DFT results

With PBEsol, we obtain for AlNbO7Sr3 [I4mm, tetragonal] (-0.5% equibiaxial strain in (001)) an energy difference ΔE with respect to the unstrained lattice of 0.609 meV per atom and a mean in-plane stress (negative in compression) of -1.398 GPa.
Calculations on CoCuNi [Imm2, orthorhombic] with EAM (force field) (remark: without LO-TO splitting) yield a maximum zone-center phonon frequency (no LO-TO splitting) of 266 1/cm.
Calculations on NiAs-type chromium(II) telluride ((10-10)-layered antiferromagnetic order) with LDA yield a DOS within ~0.4 eV of EF of 0.753 states/eV per atom and a maximum spin magnetic moment on a single atom of 3.133 μ_B. In experiments on CrTe (NiAs type, P63/mmc), the ordered moment is 2.45 μB (for Cr).
With PBE+D3(BJ), we obtain for Zn2GeSiN4 [Pc] a calculated band gap of 2.8 eV.
With r²SCAN+D3(BJ), we obtain for Mo3ReS4Se4 [Pm] a unit-cell parameter a of 5.599 Å, a length of lattice vector b of 3.223 Å, a unit-cell parameter c of 12.71 Å, a crystallographic density Dx of 6.649 g/cc, an average nearest-neighbor distance ⟨dNN⟩ of 2.430 Å and a lattice angle β of the conventional cell of 90.60 °.
Calculations on NiO [Fm-3m] (+1.2% biaxial strain in the (001) plane) with WC (remark: not the ground state) yield a spin polarisation in the vicinity of the Fermi level of -3.05 %.
Calculations on cubic cesium lead trichloride [Pm-3m, cubic] with PBEsol yield a bulk modulus B0 of 25 GPa. When it is measured, the bulk modulus is 20.5 GPa (cubic perovskite, single crystal, 323 K, adiabatic, Hill average from single-crystal elastic constants, ultrasonic pulse).
Calculations on Cr4MnO7 [Cc, monoclinic] with PBE+U yield a unit-cell parameter a of 10.79 Å, a length of lattice vector b of 8.582 Å, a unit-cell parameter c of 6.157 Å and a lattice angle β of the conventional cell of 108.1 °.